Relaxed structures from a DFT study of interstitial Ti at the 90° Shockley partial in Si (Fd-3m)

They can include metastable forms and reference structures, such as a clean host or a free molecule. Learned potentials proposed many of the starting structures, and made any amorphous part.

The defect in the dipole's cell (Si576Ti, charge +1, net moment 3 μB), relaxed in r2SCAN:
577
Lattice="18.8433 -18.9121 -0.0004 21.0148 18.9121 -0.0003 0 0 15.3992" pbc="T T T"
Si 16.459 -12.987 0.047
Si 23.083 -12.992 0.045
Si 18.674 -12.201 0.04
Si 25.255 -12.159 0.037
Si 11.932 -9.845 0.032
Si 14.171 -9.046 -0.001
Si 9.706 -5.785 0.047
Si 30.723 5.802 0.042
Si 32.954 6.669 0.049
Si 26.256 9.061 0
Si 28.495 9.862 0.032
Si 15.172 12.166 0.034
Si 21.753 12.215 0.039
Si 17.343 13.002 0.043
Si 23.968 13.001 0.048
Si 21.008 -16.151 0.103
Si 16.56 -15.346 0.09
Si 7.475 -6.652 0.052
Si 9.695 -3.369 0.068
Si 31.785 -2.894 0.121
Si 5.067 -2.747 0.11
Si 35.365 2.761 0.102
Si 8.646 2.897 0.128
Si 30.735 3.388 0.061
Si 4.341 3.568 0.102
Si 17.246 15.354 0.098
Si 23.871 15.361 0.093
Si 19.421 16.163 0.101
Si 37.952 -0.392 0.19
Si 2.482 0.404 0.195
Si 35.697 0.406 0.25
Si 4.739 -0.391 0.262
Si 31.369 -0.61 0.502
Si 9.089 0.619 0.533
Si 29.1 -0.64 1.38
Si 11.358 0.628 1.423
Si 15.741 -0.396 1.689
Si 24.684 0.413 1.693
Si 26.368 -5.924 1.845
Si 26.429 -3.584 1.807
Si 13.147 -3.472 1.823
Si 19.899 -3.542 1.826
Si 28.647 -2.907 1.798
Si 15.447 -2.741 1.817
Si 22.136 -2.737 1.816
Si 22.421 -0.389 1.754
Si 18.002 0.396 1.75
Si 18.277 2.745 1.811
Si 24.976 2.755 1.816
Si 11.774 2.91 1.783
Si 27.276 3.485 1.81
Si 13.989 3.595 1.801
Si 20.509 3.555 1.817
Si 14.052 5.933 1.842
Si 15.296 -9.835 1.928
Si 21.946 -9.845 1.917
Si 28.52 -9.799 1.865
Si 17.528 -9.054 1.917
Si 24.143 -9.04 1.907
Si 30.74 -6.792 1.86
Si 17.559 -6.691 1.875
Si 24.163 -6.696 1.866
Si 13.085 -5.852 1.878
Si 19.792 -5.901 1.866
Si 20.625 5.913 1.864
Si 27.345 5.867 1.874
Si 16.257 6.703 1.864
Si 22.857 6.708 1.87
Si 9.685 6.797 1.859
Si 16.281 9.047 1.906
Si 22.895 9.07 1.916
Si 11.904 9.804 1.865
Si 18.476 9.855 1.916
Si 25.127 9.853 1.926
Si 17.697 -16.141 2.024
Si 19.894 -15.348 2.019
Si 13.097 -13.011 1.979
Si 19.787 -12.993 1.971
Si 15.323 -12.205 1.966
Si 21.985 -12.199 1.963
Si 10.817 -9.021 1.958
Si 10.827 -6.617 1.96
Si 32.919 -5.986 1.964
Si 6.318 -5.883 1.982
Si 32.865 -3.655 2.034
Si 6.245 -3.511 2.022
Si 34.992 -2.759 2.032
Si 8.466 -2.647 2.03
Si 31.97 2.667 2.017
Si 5.438 2.768 2.038
Si 34.191 3.53 2.014
Si 7.566 3.66 2.041
Si 7.507 5.991 1.968
Si 29.602 6.635 1.956
Si 29.612 9.04 1.957
Si 18.442 12.209 1.962
Si 25.106 12.224 1.967
Si 20.639 13.005 1.97
Si 20.535 15.36 2.018
Si 22.732 16.154 2.026
Si 1.412 -0.399 2.113
Si 39.02 0.412 2.109
Si 34.634 -0.41 2.197
Si 5.805 0.422 2.211
Si 8.085 -0.31 2.393
Si 32.36 0.332 2.362
Si 12.373 -0.304 3.418
Si 28.108 0.266 3.367
Si 25.761 -0.431 3.576
Si 14.666 0.406 3.589
Si 29.66 -3.756 3.74
Si 16.549 -3.539 3.748
Si 23.194 -3.542 3.744
Si 18.81 -2.752 3.745
Si 25.417 -2.759 3.736
Si 12.024 -2.645 3.74
Si 19.075 -0.401 3.682
Si 21.33 0.415 3.671
Si 14.995 2.749 3.718
Si 28.448 2.7 3.713
Si 21.591 2.766 3.739
Si 17.217 3.54 3.741
Si 23.845 3.56 3.723
Si 10.772 3.758 3.734
Si 18.638 -9.843 3.847
Si 25.225 -9.826 3.837
Si 20.852 -9.052 3.837
Si 27.422 -9.051 3.792
Si 14.173 -9.044 3.849
Si 14.198 -6.664 3.808
Si 20.881 -6.695 3.796
Si 27.425 -6.731 3.773
Si 29.646 -6.06 3.774
Si 16.452 -5.901 3.794
Si 23.095 -5.896 3.787
Si 17.321 5.897 3.784
Si 23.96 5.921 3.791
Si 10.778 6.062 3.772
Si 12.998 6.738 3.771
Si 19.535 6.702 3.794
Si 26.214 6.688 3.79
Si 13.002 9.058 3.791
Si 19.569 9.061 3.836
Si 26.254 9.069 3.847
Si 15.198 9.834 3.835
Si 21.784 9.855 3.846
Si 16.56 -15.347 3.941
Si 16.458 -12.988 3.897
Si 23.083 -12.992 3.894
Si 18.673 -12.202 3.89
Si 25.255 -12.16 3.886
Si 11.934 -9.841 3.882
Si 7.475 -6.65 3.902
Si 9.706 -5.784 3.897
Si 9.695 -3.369 3.918
Si 30.763 3.4 3.919
Si 30.73 5.811 3.891
Si 32.96 6.675 3.899
Si 28.496 9.863 3.88
Si 15.171 12.167 3.884
Si 21.753 12.215 3.89
Si 17.343 13.002 3.892
Si 23.968 13.001 3.898
Si 17.245 15.354 3.948
Si 23.871 15.361 3.943
Si 21.008 -16.151 3.953
Si 31.784 -2.888 3.967
Si 5.067 -2.747 3.959
Si 37.95 -0.392 4.04
Si 2.481 0.404 4.045
Si 35.364 2.76 3.953
Si 8.646 2.897 3.978
Si 4.34 3.568 3.952
Si 19.421 16.163 3.951
Si 4.739 -0.391 4.112
Si 35.695 0.404 4.101
Si 31.344 -0.603 4.333
Si 9.089 0.619 4.383
Si 29.116 -0.654 5.305
Si 11.359 0.628 5.273
Si 15.742 -0.396 5.539
Ti 27.043 1.123 5.475
Si 28.653 -2.923 5.641
Si 22.357 -0.408 5.605
Si 18.003 0.397 5.601
Si 24.593 0.408 5.556
Si 11.775 2.91 5.633
Si 28.52 -9.799 5.714
Si 30.74 -6.793 5.711
Si 17.555 -6.694 5.725
Si 24.162 -6.698 5.717
Si 13.086 -5.851 5.729
Si 19.788 -5.907 5.716
Si 26.37 -5.933 5.696
Si 26.436 -3.596 5.659
Si 13.148 -3.471 5.673
Si 19.886 -3.549 5.676
Si 22.125 -2.76 5.667
Si 15.448 -2.741 5.668
Si 18.281 2.745 5.663
Si 24.902 2.796 5.665
Si 13.989 3.595 5.651
Si 20.516 3.556 5.675
Si 27.294 3.597 5.674
Si 14.052 5.933 5.691
Si 20.625 5.914 5.715
Si 27.337 5.949 5.733
Si 16.257 6.704 5.714
Si 22.857 6.707 5.725
Si 9.685 6.797 5.709
Si 11.904 9.804 5.715
Si 13.095 -13.013 5.83
Si 19.787 -12.994 5.821
Si 15.322 -12.208 5.817
Si 21.984 -12.2 5.813
Si 15.294 -9.837 5.779
Si 21.946 -9.846 5.767
Si 17.526 -9.056 5.767
Si 10.82 -9.018 5.808
Si 24.142 -9.041 5.757
Si 10.828 -6.614 5.81
Si 32.917 -5.983 5.814
Si 6.318 -5.883 5.832
Si 7.507 5.991 5.818
Si 29.619 6.646 5.809
Si 16.281 9.047 5.755
Si 29.614 9.049 5.809
Si 22.896 9.069 5.767
Si 18.476 9.855 5.766
Si 25.127 9.852 5.779
Si 18.441 12.209 5.811
Si 25.106 12.223 5.818
Si 20.638 13.005 5.82
Si 17.697 -16.141 5.874
Si 19.893 -15.349 5.869
Si 32.862 -3.651 5.882
Si 6.245 -3.511 5.871
Si 34.991 -2.759 5.882
Si 8.466 -2.647 5.88
Si 31.974 2.659 5.874
Si 5.438 2.768 5.888
Si 34.192 3.527 5.866
Si 7.567 3.66 5.891
Si 20.535 15.36 5.869
Si 22.732 16.154 5.876
Si 1.411 -0.399 5.963
Si 34.625 -0.413 6.045
Si 39.017 0.411 5.96
Si 5.805 0.422 6.061
Si 8.085 -0.31 6.242
Si 32.34 0.318 6.208
Si 12.373 -0.303 7.268
Si 28.112 0.224 7.431
Si 14.667 0.406 7.439
Si 19.074 -0.402 7.534
Si 25.722 -0.407 7.481
Si 21.327 0.416 7.55
Si 27.422 -9.053 7.643
Si 20.88 -6.694 7.647
Si 27.425 -6.733 7.626
Si 29.647 -6.065 7.627
Si 16.451 -5.903 7.645
Si 23.095 -5.895 7.637
Si 29.659 -3.761 7.592
Si 16.548 -3.54 7.599
Si 23.193 -3.54 7.599
Si 18.809 -2.753 7.599
Si 25.413 -2.749 7.564
Si 12.025 -2.645 7.59
Si 14.995 2.749 7.567
Si 28.416 2.655 7.594
Si 21.597 2.768 7.599
Si 17.217 3.54 7.592
Si 23.855 3.563 7.625
Si 10.773 3.758 7.584
Si 17.322 5.897 7.634
Si 23.961 5.925 7.648
Si 10.779 6.062 7.622
Si 12.998 6.738 7.621
Si 19.535 6.702 7.645
Si 13.002 9.057 7.642
Si 16.457 -12.988 7.748
Si 23.083 -12.993 7.745
Si 18.672 -12.202 7.74
Si 25.255 -12.16 7.736
Si 11.931 -9.845 7.733
Si 18.637 -9.843 7.697
Si 25.225 -9.827 7.687
Si 20.852 -9.052 7.687
Si 14.171 -9.046 7.699
Si 14.197 -6.666 7.658
Si 9.706 -5.784 7.748
Si 30.723 5.801 7.748
Si 26.213 6.696 7.679
Si 32.955 6.668 7.75
Si 19.569 9.061 7.686
Si 26.253 9.075 7.704
Si 15.198 9.834 7.685
Si 21.783 9.855 7.697
Si 28.496 9.865 7.735
Si 15.17 12.168 7.734
Si 21.753 12.215 7.739
Si 17.342 13.002 7.742
Si 23.968 13.001 7.749
Si 21.007 -16.152 7.803
Si 16.559 -15.347 7.791
Si 7.475 -6.649 7.753
Si 9.695 -3.368 7.768
Si 31.783 -2.893 7.821
Si 5.067 -2.747 7.809
Si 35.364 2.759 7.805
Si 8.647 2.897 7.828
Si 30.743 3.383 7.756
Si 4.34 3.567 7.802
Si 17.244 15.354 7.798
Si 23.871 15.361 7.793
Si 19.42 16.163 7.801
Si 37.945 -0.393 7.89
Si 2.482 0.404 7.894
Si 4.739 -0.391 7.962
Si 35.687 0.403 7.951
Si 31.355 -0.611 8.207
Si 9.09 0.619 8.233
Si 11.36 0.629 9.123
Si 29.129 -0.665 9.251
Si 15.741 -0.396 9.389
Si 24.654 0.418 9.409
Si 26.366 -5.926 9.543
Si 26.421 -3.585 9.506
Si 13.147 -3.472 9.523
Si 19.896 -3.543 9.528
Si 28.648 -2.943 9.5
Si 15.447 -2.741 9.518
Si 22.132 -2.737 9.519
Si 22.401 -0.388 9.464
Si 18.002 0.396 9.454
Si 18.28 2.745 9.514
Si 24.97 2.757 9.527
Si 11.775 2.91 9.483
Si 27.268 3.485 9.515
Si 13.989 3.595 9.501
Si 20.513 3.555 9.53
Si 14.052 5.934 9.541
Si 15.295 -9.837 9.629
Si 21.946 -9.846 9.617
Si 28.52 -9.8 9.565
Si 17.526 -9.055 9.617
Si 24.142 -9.041 9.607
Si 30.741 -6.795 9.563
Si 17.558 -6.692 9.575
Si 24.162 -6.697 9.567
Si 13.085 -5.853 9.579
Si 19.79 -5.902 9.567
Si 20.626 5.914 9.566
Si 27.341 5.867 9.581
Si 16.257 6.704 9.564
Si 22.857 6.709 9.58
Si 9.685 6.796 9.559
Si 16.281 9.047 9.605
Si 22.895 9.071 9.618
Si 11.905 9.802 9.566
Si 18.476 9.855 9.616
Si 25.126 9.856 9.634
Si 17.697 -16.141 9.724
Si 19.894 -15.349 9.719
Si 13.094 -13.014 9.681
Si 19.787 -12.993 9.671
Si 15.321 -12.208 9.667
Si 21.984 -12.2 9.663
Si 10.816 -9.022 9.659
Si 10.827 -6.617 9.66
Si 32.918 -5.984 9.665
Si 6.318 -5.883 9.683
Si 32.862 -3.652 9.737
Si 6.245 -3.511 9.721
Si 34.99 -2.759 9.734
Si 8.466 -2.647 9.729
Si 31.963 2.659 9.723
Si 5.438 2.768 9.737
Si 34.185 3.526 9.715
Si 7.566 3.66 9.74
Si 7.507 5.991 9.668
Si 29.599 6.633 9.659
Si 29.611 9.038 9.659
Si 18.441 12.209 9.661
Si 25.105 12.225 9.669
Si 20.639 13.005 9.67
Si 20.535 15.36 9.718
Si 22.732 16.153 9.726
Si 1.411 -0.399 9.812
Si 39.017 0.411 9.807
Si 34.627 -0.412 9.902
Si 5.805 0.422 9.911
Si 8.085 -0.31 10.092
Si 32.347 0.321 10.076
Si 12.373 -0.304 11.118
Si 28.03 0.323 11.161
Si 25.741 -0.397 11.299
Si 14.667 0.405 11.29
Si 16.549 -3.539 11.449
Si 23.198 -3.533 11.447
Si 18.81 -2.751 11.448
Si 25.419 -2.74 11.425
Si 12.024 -2.645 11.44
Si 19.076 -0.4 11.386
Si 21.328 0.412 11.392
Si 14.995 2.748 11.418
Si 28.402 2.664 11.433
Si 21.604 2.762 11.447
Si 17.216 3.54 11.443
Si 10.772 3.758 11.434
Si 18.638 -9.842 11.547
Si 25.225 -9.827 11.537
Si 27.42 -9.051 11.491
Si 14.17 -9.046 11.549
Si 20.853 -9.05 11.537
Si 14.197 -6.666 11.508
Si 20.883 -6.692 11.496
Si 27.423 -6.731 11.473
Si 29.646 -6.069 11.479
Si 16.452 -5.902 11.495
Si 23.097 -5.889 11.487
Si 29.657 -3.767 11.453
Si 23.864 3.556 11.454
Si 17.322 5.896 11.484
Si 23.968 5.917 11.496
Si 10.778 6.062 11.473
Si 12.998 6.738 11.471
Si 19.535 6.702 11.496
Si 26.223 6.681 11.509
Si 13.002 9.057 11.493
Si 19.57 9.06 11.536
Si 26.256 9.062 11.55
Si 15.198 9.833 11.535
Si 21.783 9.855 11.548
Si 16.558 -15.346 11.64
Si 16.458 -12.987 11.597
Si 23.083 -12.993 11.594
Si 18.673 -12.201 11.59
Si 25.255 -12.16 11.586
Si 11.931 -9.846 11.582
Si 7.475 -6.652 11.602
Si 9.706 -5.785 11.597
Si 9.695 -3.369 11.618
Si 30.733 3.384 11.611
Si 30.721 5.8 11.595
Si 32.952 6.668 11.599
Si 28.495 9.861 11.582
Si 15.171 12.167 11.584
Si 21.753 12.215 11.59
Si 17.343 13.002 11.592
Si 23.968 13.002 11.6
Si 17.246 15.354 11.648
Si 23.871 15.361 11.644
Si 21.008 -16.151 11.652
Si 31.779 -2.891 11.673
Si 5.067 -2.746 11.659
Si 37.951 -0.392 11.739
Si 2.481 0.404 11.743
Si 35.362 2.76 11.654
Si 8.646 2.897 11.678
Si 4.341 3.567 11.652
Si 19.421 16.163 11.651
Si 4.739 -0.391 11.811
Si 35.696 0.405 11.801
Si 31.337 -0.611 12.069
Si 9.089 0.619 12.083
Si 29.072 -0.622 12.99
Si 11.359 0.628 12.972
Si 15.742 -0.396 13.24
Si 24.67 0.41 13.247
Si 28.647 -2.903 13.342
Si 22.41 -0.386 13.306
Si 18.003 0.396 13.305
Si 11.774 2.91 13.333
Si 28.519 -9.798 13.414
Si 30.741 -6.794 13.416
Si 17.559 -6.691 13.425
Si 24.163 -6.695 13.416
Si 13.085 -5.852 13.428
Si 19.791 -5.901 13.416
Si 26.369 -5.925 13.394
Si 26.432 -3.587 13.356
Si 13.148 -3.472 13.373
Si 19.898 -3.542 13.377
Si 15.448 -2.741 13.368
Si 22.133 -2.735 13.367
Si 18.283 2.745 13.364
Si 24.973 2.754 13.367
Si 27.272 3.489 13.366
Si 13.988 3.595 13.35
Si 20.519 3.553 13.376
Si 14.052 5.933 13.391
Si 20.629 5.912 13.416
Si 27.34 5.869 13.427
Si 16.256 6.704 13.413
Si 22.861 6.704 13.426
Si 9.685 6.798 13.409
Si 11.904 9.803 13.417
Si 13.095 -13.013 13.529
Si 19.787 -12.993 13.52
Si 15.321 -12.207 13.516
Si 21.985 -12.199 13.513
Si 15.295 -9.836 13.478
Si 21.947 -9.845 13.467
Si 17.527 -9.054 13.467
Si 10.816 -9.022 13.508
Si 24.142 -9.039 13.457
Si 10.827 -6.617 13.51
Si 32.919 -5.986 13.514
Si 6.318 -5.884 13.532
Si 7.507 5.991 13.517
Si 29.598 6.634 13.507
Si 16.281 9.047 13.455
Si 29.611 9.038 13.507
Si 22.897 9.067 13.467
Si 18.476 9.855 13.466
Si 25.129 9.85 13.479
Si 18.442 12.209 13.511
Si 25.106 12.221 13.518
Si 20.638 13.006 13.52
Si 17.697 -16.141 13.573
Si 19.894 -15.348 13.568
Si 32.864 -3.655 13.583
Si 6.245 -3.512 13.571
Si 34.991 -2.759 13.582
Si 8.465 -2.647 13.579
Si 31.965 2.663 13.571
Si 5.438 2.768 13.587
Si 34.186 3.528 13.565
Si 7.567 3.66 13.59
Si 20.535 15.361 13.568
Si 22.732 16.154 13.576
Si 1.413 -0.398 13.662
Si 34.633 -0.411 13.747
Si 39.02 0.412 13.658
Si 5.805 0.422 13.76
Si 8.085 -0.311 13.942
Si 32.357 0.326 13.916
Si 12.372 -0.304 14.967
Si 28.044 0.325 14.967
Si 25.753 -0.396 15.142
Si 14.665 0.405 15.139
Si 19.083 -0.4 15.235
Si 21.339 0.41 15.237
Si 27.421 -9.05 15.342
Si 20.884 -6.691 15.345
Si 27.424 -6.729 15.324
Si 29.644 -6.055 15.326
Si 16.452 -5.901 15.344
Si 23.098 -5.888 15.336
Si 29.654 -3.748 15.291
Si 16.551 -3.539 15.299
Si 23.201 -3.532 15.294
Si 18.812 -2.751 15.297
Si 25.423 -2.739 15.272
Si 12.024 -2.645 15.289
Si 14.993 2.748 15.266
Si 28.406 2.663 15.279
Si 21.607 2.761 15.296
Si 17.214 3.541 15.289
Si 23.869 3.551 15.297
Si 10.772 3.757 15.284
Si 17.321 5.897 15.333
Si 23.97 5.914 15.345
Si 10.778 6.062 15.322
Si 12.998 6.736 15.321
Si 19.534 6.703 15.343
Si 13.003 9.056 15.342
Si 18.639 -9.841 15.396
Si 25.225 -9.826 15.386
Si 20.854 -9.049 15.387
Si 14.198 -6.665 15.357
Si 26.225 6.679 15.356
Si 19.569 9.061 15.385
Si 15.198 9.833 15.385
Si 21.783 9.855 15.395
